HSE06 gives a defect pair of a Si substitutional on Hf and a Si substitutional on Hf (SiHf–SiHf) in o-hafnium oxide in Pca2₁, No. 29 (charge -1, spin 1/2, about C1 symmetry, nucleus: O with 2 Si at 1.69 to 1.81 Å and 1 Hf at 2.53 Å, 1.69 Å from the atom with the most spin) (remark: this charge is never the stable one; the electron may be partly the host's own; the sign means little, as η is near 1) a ¹⁷O quadrupolar coupling constant CQ of -5.06 MHz and an electric field gradient asymmetry parameter of 0.90.
r²SCAN on HSE06 geometries predicts that a defect pair of a F substitutional on O and a Ge substitutional on Al (FO–GeAl) in α-alumina in R-3c, No. 167 (charge +1, spin 1/2, about C1 symmetry, nucleus: O with 3 Al at 1.85 to 1.98 Å and 1 Ge at 2.13 Å, 2.13 Å from the atom with the most spin) (remark: this charge is never the stable one) has a ¹⁷O quadrupolar coupling constant CQ of 2.39 MHz and a site spin magnetisation (Voronoi-cell integration) of 0.089 electrons.
r²SCAN on HSE06 geometries predicts that a Ni substitutional on Ti (NiTi) in rutile titanium dioxide (charge +2, spin 1, about Cs symmetry, nucleus: O with 1 Ni at 1.87 Å and 2 Ti at 1.92 to 2.09 Å, 2.62 Å from the atom with the most spin) (remark: a lower, rearranged state exists; the ground state is unsure) has a ¹⁷O quadrupolar coupling constant CQ of -7.33 MHz and a site spin magnetisation (Voronoi-cell integration) of 0.039 electrons.
r²SCAN on HSE06 geometries predicts that a defect pair of a F substitutional on O and a Zr substitutional on Si (FO–ZrSi) in alpha-quartz silica (charge 0, spin 1/2, about C1 symmetry, nucleus: O with 2 Si at 1.61 to 1.62 Å, 3.68 Å from the atom with the most spin) (remark: this charge is never the stable one) has a ¹⁷O quadrupolar coupling constant CQ of -5.24 MHz and a site spin magnetisation (Voronoi-cell integration) of 0.054 electrons.
r²SCAN on HSE06 geometries gives a defect pair of an Al substitutional on Si and H in an interstitial position (Al_Si–Hᵢ) in hafnium silicate (HfSiO₄) in I4₁/amd, No. 141 (charge -1, spin 1/2, about C1 symmetry, nucleus: O with 1 Al at 1.74 Å and 2 Hf at 2.04 to 2.15 Å, 2.13 Å from the atom with the most spin) (remark: this charge is never the stable one) a ¹⁷O quadrupolar coupling constant CQ of 1.20 MHz and a site spin magnetisation (Voronoi-cell integration) of 0.055 electrons.